When a H interstitial paired with W incorporated on the Hf sublattice in baddeleyite-type hafnium dioxide is calculated with hybrid DFT (HSE06), the net spin moment at charge +3 is 0 μ_B, the net spin moment at charge +2 is 1 μ_B, the net spin moment at charge +1 is 2 μ_B, the net spin moment at charge 0 is 1 μ_B and the net spin moment at charge -1 is 2 μ_B. When a H interstitial paired with Al incorporated on the Si sublattice in β-trisilicon tetranitride is calculated with hybrid DFT (HSE06), the net spin moment at charge 0 is 0 μ_B and the net spin moment at charge -2 is 0 μ_B. We ran hybrid DFT (HSE06) on Mg incorporated on the Al sublattice paired with C incorporated on the N sublattice in aluminium nitride (remark: C_N–Mg_Al(+5) can rearrange into a lower defect; C_N–Mg_Al(+5) may not be converged) and found that its net spin moment at charge +5 is 1 μ_B. We ran hybrid DFT (HSE06) on P on Si's site next to interstitial Si in diamond cubic Si (Fd-3m) (remark: P_Si–Si_i(+1) has rearranged away from the named sites) and found that its net spin moment at charge +1 is 0 μ_B. When Zr incorporated on the Si sublattice paired with C incorporated on the O sublattice in α-quartz silicon(IV) oxide is calculated with hybrid DFT (HSE06) (remark: C_O–Zr_Si(-2) has rearranged away from the named sites), the net spin moment at charge -2 is 0 μ_B. We ran hybrid DFT (HSE06) on a vacancy on the Zn sublattice paired with Cu incorporated on the Zn sublattice in zinc monoxide and found that its net spin moment at charge 0 is 3 μ_B, its net spin moment at charge -1 is 2 μ_B and its net spin moment at charge -2 is 1 μ_B. We ran hybrid DFT (HSE06) on Ga incorporated on the Hf sublattice paired with Al incorporated on the Zr sublattice in ordered Hf0.5Zr0.5O2 (Pc, monoclinic) (ordered alloy) (remark: the host may rearrange around Al_Zr–Ga_Hf(0)) and found that its net spin moment at charge 0 is 0 μ_B. When Si incorporated on the La sublattice in A-type lanthanum(III) oxide is calculated with hybrid DFT (HSE06), the net spin moment at charge +1 is 0 μ_B and the net spin moment at charge -1 is 0 μ_B. We ran hybrid DFT (HSE06) on Zn on Ga's site next to a vacancy of Ga in InGaZnO4 (P2/m) (an ordered alloy) (remark: the host may rearrange around Zn_Ga–v_Ga(-1)) and found that its net spin moment at charge -1 is 1 μ_B. When a vacancy on the Al sublattice paired with Zn incorporated on the Al sublattice in sapphire (aluminium oxide) is calculated with hybrid DFT (HSE06) (remark: Zn_Al–v_Al can rearrange into a lower defect; another spin is within 0.1 eV), the net spin moment at charge -1 is 3 μ_B. When a vacancy on the O sublattice paired with N incorporated on the O sublattice in rhombohedral lanthanum aluminum oxide is calculated with hybrid DFT (HSE06), the net spin moment at charge +3 is 0 μ_B, the net spin moment at charge +2 is 1 μ_B, the net spin moment at charge +1 is 0 μ_B, the net spin moment at charge 0 is 1 μ_B and the net spin moment at charge -1 is 0 μ_B. We ran hybrid DFT (HSE06) on a F interstitial paired with Ca incorporated on the Ga sublattice in gallium mononitride (remark: Ca_Ga–F_i can rearrange into a lower defect) and found that its net spin moment at charge -1 is 1 μ_B and its net spin moment at charge -2 is 0 μ_B.